Calculated properties

1. the reaction SiH3N(CH3)2* → SiH2N(CH3)2* + H* on Ru/Si-terminated CsCl-type RuSi(110) precovered with 14.4 Si per nm², 0.97 nm² cell: r2SCAN+rVV10//rev-vdW-DF2 (remark: the same calculation in rev-vdW-DF2 missed its lab check on clean surfaces' barriers; the surface itself rearranges) activation barrier from the adsorbed reactant 0.89 eV, energy of the transition state relative to the gas-phase reactant 0.17 eV
2. β-silicon nitride, oxygen-on-nitrogen substitution neighboring a hafnium-on-silicon substitution, charge 0, spin 1/2, on the N site with 3 Si at a mean 1.73 Å, about Cs symmetry, nucleus: Si with 1 O at 1.70 Å and 3 N at 1.70 to 1.75 Å, 2.96 Å from the atom with the most spin: DD-PBE0 on HSE06 geometries (remark: this charge is never the stable one) net spin on the atom (in its Voronoi cell) 0.015 electrons
3. bare Rh(111), C atom (bonded to 3 H and N; one of 6 alike) of intact adsorbed HfCp(NMe2)3, coverage 1.01 per nm²: RPBE ΔSCF on r2SCAN+rVV10 geometries (remark: not checked against measurements; partly dissociated, with a bond stretched by over 18%) core-level C 1s binding-energy shift (relative to C bonded to 3 H and N in gaseous HfCp(NMe2)3, after adding the adsorbate-free surface's work function) -0.27 eV
4. diffusion of nickel along the Σ3 (112)[1-10] symmetrical tilt grain boundary in face-centered cubic aluminum: RPBE (remark: the same calculation in r2SCAN missed its lab check) activation energy including any defect formation (along [1-10]) 0.71 eV
5. CuAl2 (space group I4/mcm), randomly placed Zr atoms on Al sites, 2.9 per 100 lattice sites, or 4% of the Al sites: PBEsol (remark: many defects may have changed form on relaxing) density 4.66 g/cm³, volume change from the perfect crystal with as many sites (uncertain by 0.5 points or more) 1.0 %
6. Ga-Zn-O in the amorphous phase (Ga:Zn at. ratio 1:2), O atom (bonded to 1 Ga and 2 Zn; 3.36 Å from the defect) at an O vacancy with one H 3.9 Å away (charge -1; as H on metal; the missing O was bonded to 4 Zn; the metals nearest to the vacant site are Zn at 1.6 Å, Zn at 1.8 Å, Zn at 1.9 Å, Zn at 2.1 Å and Zn at 2.9 Å): r2SCAN (remark: such values missed their lab check; a learned potential made the glass; it may ionize in a larger cell; metals trap two of the electrons, and in HSE06 such forms are almost never as stable as charge +1) quadrupole coupling C_Q of ¹⁷O 4.56 MHz, field-gradient asymmetry η 0.31
7. O interstitial near the Al2O3/4H-SiC(0001) interface, 0.4 Å into the amorphous Al2O3 from interface 2, the C face, (000-1), of 4H-SiC against Al2O3, bonded to 1 C + 2 Si at charge +2, bonded to 1 Al + 1 C at charge -2: r2SCAN (remark: one site in one model; its depth differs with its charge; the same calculation in HSE06 missed its lab check) effective correlation energy U (charge +1) -0.94 eV
8. low-k organosilicate glass (SiCOH) with a 1:1 CH3:Si ratio (Si22C22O33H66 supercell), one Cl2 molecule: transition-state theory on PBE0-D3(BJ) on r2SCAN+rVV10 geometries (remark: not checked against measurements; the glass is a bond-switching model; for the intact gas, which may also react with the glass; uncertain by an order of magnitude or more; a real film may be far more permeable; in some cells what the saddle joins is unconfirmed, or the barrier is only a lower bound for its path, or a lower path may be missing, or one of the path's saddles is unconfirmed, so the barrier may be too low, or the top is approximate, as no saddle converged) log10 of the permeability in mol/(m s Pa) (dilute gas, 25 °C, median over 5 cells) -24.9, log10 of the permeability in mol/(m s Pa) (dilute gas, 200 °C, median over 5 cells) -21.4, log10 of the permeability in mol/(m s Pa) (dilute gas, 400 °C, median over 5 cells) -19.6